Calculated properties

According to r²SCAN with spin–orbit coupling, Fe9ZrSc2 [R-3m, No. 166] has a magnetocrystalline anisotropy constant of -0.70 MJ/m³, an E_MCA of -0.082 meV per magnetic atom and a magnetization due to electron spin of 1.25 T.
At the DFT (r2SCAN) level, CaMg4Sn5 [P4/mmm] shows an absorption cross section per unit volume of a small sphere in water from 400 to 700 nm of 18 μm²/μm³ and an absorption cross section per unit volume of a small sphere in water from 700 to 1350 nm of 0.95 μm²/μm³.
According to r²SCAN+rVV10, CsK3Tl2Br6 [C2/m] has a hole effective mass at 22° from [10−1] of 1.3 m_e, a hole effective mass at 19° from [101] of 3.4 m_e and an effective mass of holes in the b direction of 3.8 m_e.
According to DFT (r2SCAN), In5Ru6Ta [Cmmm, No. 65] has a number of electrons in occupied 5p states per In atom of 2.0 and an occupied In 5p band centre relative to EF of -3.53 eV.
According to DFT (r2SCAN), HfVSn4 [I4/mcm] has a size of the spin moment per hafnium atom with spin-orbit interaction included of 0.24 Bohr magnetons, a size of the spin moment per vanadium atom with spin-orbit interaction included of 1.41 Bohr magnetons and a total spin moment M_spin with spin–orbit coupling (SOC) of 0.94 μB per formula unit.
At the DFT (r2SCAN) level, Al4Ga3ZnCa2 [P-4m2, No. 115] shows a shear modulus of 32.3 GPa, an E-modulus of 83.1 GPa, a Poisson's ratio of 0.29, a density ρ of 3.90 g cm⁻³, a bulk modulus of 64.8 GPa and a universal anisotropy index A^U of 0.67.
At the DFT (r2SCAN) level, PtNb3N [Cmcm, No. 63] shows an average interband ε₂ between 800 and 2500 nm of 51.
At the r²SCAN+rVV10 level, AlAuK2Cl6 [C2, No. 5] shows a ΔHf of -1.75 eV/atom.
At the r²SCAN+U level, MnZrAs2O8 [I-4m2, No. 119] shows a Vzz(Mn) of 2.69 ×10²¹ V/m², an asymmetry parameter η of the Mn EFG tensor of 0.00, a magnitude of the Mn quadrupole coupling constant of 21.5 MHz, a highest nuclear quadrupole resonance frequency of manganese of 6.44 MHz, a Vzz(Zr) of 0.35 ×10²¹ V/m² and an asymmetry parameter η of the Zr EFG tensor of 0.01.
At the DFT (r2SCAN) level, GaPt5Sc2 [Pbam, No. 55] shows a DOS at EF of 0.51 per eV per atom.
At the DFT (r2SCAN) level, UAl2O6 [C2/m, No. 12] shows a mean Bader charge on aluminum atoms of 2.60 e, a mean Bader charge on uranium atoms of 3.04 e and a mean Bader charge on oxygen atoms of -1.37 e.
According to r²SCAN+rVV10, ZnZrBaAs3 [P2_1/m, No. 11] has a ħω_p of 2.61 eV, a square root of the mean-square Fermi velocity of 3.89 ×10⁵ m/s, a ρλ of 30.6 ×10⁻¹⁶ Ω m², a smallest principal plasma frequency of 1.40 eV, a largest principal plasma frequency of 3.11 eV and a ρλ along the most favorable axis of 20.0 ×10⁻¹⁶ Ω m².
At the DFT (r2SCAN) level, CaRhZn [Pnma] shows a Vzz(Ca) of -0.92 ×10²¹ V/m², an asymmetry parameter η of the Ca EFG tensor of 0.92, a magnitude of the Ca quadrupole coupling constant of 0.904 MHz, a highest nuclear quadrupole resonance frequency of calcium of 0.176 MHz, a Vzz(Rh) of 3.51 ×10²¹ V/m² and an asymmetry parameter η of the Rh EFG tensor of 0.69.
According to r²SCAN+rVV10, AlAg3Te3 [P2_1/c, No. 14] has a ΔHf of -0.17 eV/atom.
At the DFT (r2SCAN) level, Cu5Co2La5 [C2/m, No. 12] shows a worst-axis ρ0λ of 34.2 ×10⁻¹⁶ Ω m².
According to DFT (r2SCAN), VBaTeO6 [P-31c, No. 163] has a number of electrons in occupied 5p states per Te atom of 1.2, a tellurium 5p band centre (filled states only, valence band top at zero) of -6.85 eV, a number of electrons in occupied 2p states per O atom of 5.0 and an oxygen 2p band centre (filled states only, valence band top at zero) of -3.97 eV.
At the DFT (r2SCAN) level, GaNbLa [P4/nmm, No. 129] shows an ε2^inter(0.5 eV) of 28, an ε2^inter(0.75 eV) of 36, an ε2^inter(1 eV) of 36, an ε2^inter(1.25 eV) of 29, an ε2^inter(1.5 eV) of 25 and an ε2^inter(2 eV) of 20.
At the r²SCAN+rVV10 level, C9H10EuNO12 [P-1, No. 2] shows a hull distance of 112 meV atom⁻¹, an E_coh of 5.08 eV/atom and a density ρ of 2.43 g cm⁻³.
According to r²SCAN+rVV10, Pu2BiRb3Se6 [C2/m, No. 12] has a hull distance of 0.0 meV atom⁻¹, an E_coh of 3.91 eV/atom and a density ρ of 6.22 g cm⁻³.
According to r²SCAN+rVV10, Sr8AsP5 [I-4] has an elastic modulus c11 of 89.4 GPa, an elastic modulus c12 of 21.2 GPa, an elastic modulus c13 of 21.2 GPa, an elastic modulus c33 of 92.0 GPa, an elastic modulus c44 of 19.0 GPa and an elastic modulus c66 of 17.1 GPa.
At the DFT (r2SCAN) level, CoMn4V5 [P4/mmm, No. 123] shows a logarithmic derivative of the magnetic moment with respect to volume of 2.16 and a bulk modulus of 104 GPa.
At the DFT (r2SCAN) level, Ce3ONS2 [C2/m, No. 12] shows a shortest Ce–N bond length of 2.20 Å, a shortest Ce–O bond length of 2.37 Å and a shortest Ce–S bond length of 2.88 Å.
According to DFT (r2SCAN), Ag2PdMg [P4/mmm, No. 123] has an absorption cross section per unit volume of a small sphere in water from 400 to 700 nm of 27 μm²/μm³ and an absorption cross section per unit volume of a small sphere in water from 700 to 1350 nm of 3.3 μm²/μm³.
According to DFT (r2SCAN), Ag2CaGe [Cmc2_1, No. 36] has a worst-axis ρ0λ of 27.2 ×10⁻¹⁶ Ω m².
At the DFT (r2SCAN) level, Ga3PdZr3 [C2/m, No. 12] shows an orbital-resolved DOS at EF for Zr 4d (eV⁻¹ per Zr atom) of 0.94, an orbital-resolved DOS at EF for Pd 4d (eV⁻¹ per Pd atom) of 0.26, an orbital-resolved DOS at EF for Ga 4s (eV⁻¹ per Ga atom) of 0.012 and an orbital-resolved DOS at EF for Ga 4p (eV⁻¹ per Ga atom) of 0.21.
According to DFT (r2SCAN), GaAu6CuBa2 [R-3m, No. 166] has a DOS at EF of 0.37 per eV per atom.
According to DFT (r2SCAN), V2GaGe2 [Cmce] has a ΔHf of -0.24 eV/atom.
According to DFT (r2SCAN), RhTiSc [P4/nmm, No. 129] has a molecular-field ordering temperature of 559 K, a Curie–Weiss temperature of 559 K and a bandwidth of the spin-wave dispersion of 761 meV.
According to r²SCAN shifted to the HSE06 gap, CrBa2HO3 [Immm, No. 71] has a refractive index at 589 nm for light polarized along a of 2.30, a refractive index n along [010] at λ = 589 nm of 2.09 and a RI at 589 nm (along c) of 2.10.
According to DFT (r2SCAN), Nb5AlP2 [I4/mcm] has a shear modulus of 116 GPa, an E-modulus of 288 GPa, a Poisson's ratio of 0.25, a density ρ of 7.14 g cm⁻³, a bulk modulus of 191 GPa and a universal anisotropy index A^U of 0.01.
According to r²SCAN+U, Ba8CoNb6O24 [P-3m1] has a net spin moment of 0.08 μB/atom.
At the r²SCAN+rVV10 level, potassium hexabromoniobate(IV) [I4/mmm, No. 139] shows a magnetisation μ0M of 0.041 T.